Simulation summary

Task: estimate the hybrid DFT (HSE06) result for manganese at the hafnium position in ordered Hf0.5Zr0.5O2 (Pc) (polar orthorhombic phase, Hf and Zr in alternate (001) planes, charge 0, spin 3/2, about C1 symmetry, nucleus: Mn with 6 O at 1.85 to 2.06 Å, part of the defect and with the most spin) (remark: not checked against measurements).
Answer: quadrupole coupling eQVzz/h of ⁵⁵Mn 10.0 MHz and field-gradient asymmetry η 0.83

Q: What does hybrid DFT (HSE06) give for vacancy–substitutional complex V_Se–Ni_W in a freestanding 2H-WSe2 sheet (remark: such values missed their lab check)?
A: The transition level above valence band (+1/0) is 0.27 eV, the transition level below conduction band (+1/0) is 1.81 eV, the transition level relative to the vacuum level (+1/0) is -5.21 eV, the transition level above valence band (0/-1) is 1.32 eV, the transition level below conduction band (0/-1) is 0.76 eV and the transition level relative to the vacuum level (0/-1) is -4.16 eV.

Task: estimate the r2SCAN+rVV10 result for one triplet O2 molecule in HfO2 in the amorphous state (at one cell's bottleneck, centred 1.52 Å from the nearest atom of the undisturbed glass, closest contact O to O 2.11 Å) (remark: a learned potential made the glass; bonds of the glass change; the search can miss sites where the gas takes an electron or reacts; for the intact gas, which may also react with the glass; the gas only turns or shifts at the saddle; the gas is partly an ion, which semilocal DFT favours; some of the gas's spin passes to the glass; a lower path may be missing).
Answer: length of the hop over the barrier 0.4 Å, largest net move of an atom of the glass in the hop over the barrier 0.7 Å, barrier of that single hop from its shallower side (at coarser settings) 0.10 eV and barrier of that single hop from its deeper side (at coarser settings) 0.17 eV

Q: What does r2SCAN+rVV10//rev-vdW-DF2 give for Al(Me-amd)(C2H5)2 adsorbed on Al-terminated θ-CuAl2(001) (Me-amd: N,N'-dimethylacetamidinate) (remark: the same calculation in rev-vdW-DF2 missed its lab check on binding energies)?
A: The harmonic free energy of adsorption at 10 Pa (200 °C) is -0.28 eV and the harmonic free energy of adsorption at 10 Pa (300 °C) is 0.08 eV.

Q: What does RPBE//rev-vdW-DF2 give for the reaction Rh(EtCp)(cod)* → Rh(cyclo[CCH2CH2CHCHCH2CH2CH])(EtCp)* + H* on Rh(211) precovered with 7.9 O per nm² (1.78 nm² cell, cod: 1,5-cyclooctadiene) (remark: the layer rearranges into a higher form than its reference, and a lower one may exist; the reactant is unbound in this method, so this means little)?
A: The activation barrier from the adsorbed reactant is 2.20 eV.

Task: estimate the rev-vdW-DF2 result for solid Y(C11H21Si2)3 (C11H21Si2 has SMILES C[Si](C)(C)c1cc[c-]([Si](C)(C)C)c1) (molecular crystal, space group P21/c, 4 formula units per primitive cell) (remark: this method missed its lab check on differences between like compounds; this functional's sublimation energies depend on the pseudopotentials).
Answer: static sublimation energy (no vibrations) 181.2 kJ/mol, sublimation enthalpy at 298 K (estimated as the static energy minus 2RT) 176.3 kJ/mol, energy to separate the crystal into unrelaxed molecules 191.4 kJ/mol and energy change of a free molecule on relaxing from its shape in the crystal -10.2 kJ/mol

Q: What does DFT (PBEsol) give for Gd on Ga's site in ZnInGaO4 (R3m) (ordered model, neutral)?
A: The distance from Gd to O (the 3 nearest O) is 2.13 Å, the stretching force constant between Gd and O (the 3 nearest O) is 11.6 eV/Å², the distance from Gd to O (the 4th nearest O) is 2.20 Å, the stretching force constant between Gd and O (the 4th nearest O) is 6.6 eV/Å², the distance from Gd to O (the 5th nearest O) is 2.22 Å and the stretching force constant between Gd and O (the 5th nearest O) is 6.4 eV/Å².

Q: What does PBEsol ΔSCF on r2SCAN+rVV10 geometries give for a V atom (in Cl2OV; bonded to O and 2 Cl, and to 3 O of the surface) of the adsorbed product of the step O-H* + VOCl3 → O-VOCl2* + HCl on hydroxylated α-Al2O3(0001) (15.3 bridging OH/nm²) (coverage 0.73 per nm²) (remark: not checked against measurements; the product may have lower forms; less sure, as electrons probably drifted into a level that the hole pulls down; less sure for a transition metal in a compound)?
A: The core-level V 2p3/2 binding-energy shift (relative to V bonded to O and 3 Cl in gaseous VOCl3) is -3.36 eV.

Q: What does PBEsol ΔSCF on r2SCAN+rVV10 geometries give for an I atom (bonded to Ti, and to 3 Ru of the surface; one of 2 alike) of intact adsorbed TiI4 on Ru(0001) (clean surface) (coverage 0.99 per nm²) (remark: not checked against measurements; partly dissociated, with a bond stretched by over 18%; at best metastable, as a reacted form is lower)?
A: The core-level I 3d5/2 binding-energy shift (relative to I bonded to Ti in gaseous titanium tetraiodide, after adding the adsorbate-free surface's work function) is -0.85 eV.

Task: estimate the PBEsol with a finer k-mesh on r2SCAN+rVV10 geometries result for the TiN/Al0.67Sc0.33N/TiN stack in short circuit ((0001)-oriented wurtzite film, Ti-terminated (111) electrodes) (8 cation planes thick, ordered alloy with zigzag chains of the rarer cation, rock-salt TiN strained to fit the film, abrupt single-domain model, with Al in place of all the outermost cations at its top interface, at the top electrode) (remark: the same calculation in r2SCAN+rVV10 missed its lab check; the electrode is strained by up to 5.6%; includes any change in the interface's bonding).
Answer: change in the electron barrier on polarization switching (pointing away from the electrode minus toward it) -0.90 eV

Q: What does B3LYP-D4/C-PCM with no outer waters give for the aqueous species Co(C5HF6O2)(H2O)4⁺ (octahedral, quartet, ligand bound by 2 carbonyl O; ligand, in any protonation state: hexafluoroacetylacetonate)?
A: The O-H bond length of the most positive H is 0.971 Å, the zero-point energy is 428.2 kJ/mol and the coordination number of Co is 6.

Q: What does DFT (PBEsol) give for the band of the antisymmetric Mo-Cl stretch of Cl bonded to Mo (one mode per cell) at the reacting site before the step O-MoCl4* + BEt3 → O-MoEtCl3* + BEt2Cl (earlier: MoCl5 binds at O-H and loses Cl as HCl) on SiO2(101) (α-cristobalite, 4.9 single silanols/nm²) (1.6 nm² cell)?
A: The mean length of the stretching bonds is 2.236 Å.